transition-state theory on HSE06-D3(BJ)//r2SCAN+rVV10 run on α-cristobalite SiO2(101) slab terminated by 4.9 single Si–OH groups per nm² of surface, etch step (*O)3GeF + HCl(g) → (*O)2GeClF + *OH (HCl breaking the Ge-O back bond; Ge in place of the reacting Si atom), simulation cell of 1.63 nm² (remark: r2SCAN+rVV10 missed its lab check on barriers) finished: log10 reaction rate (s⁻¹ per free site, from gas, 1 Torr, 25 °C) = -8.6, log10 reaction rate (s⁻¹ per free site, from gas, 1 Torr, 250 °C) = -3.9, log10 reaction rate (s⁻¹ per free site, from gas, 1 Torr, 600 °C) = -1.3, log base 10 of the per-second reaction rate constant of the adsorbed species at 25 °C = -3.6, log base 10 of the per-second reaction rate constant of the adsorbed species at 250 °C = 2.8, log base 10 of the per-second reaction rate constant of the adsorbed species at 600 °C = 6.2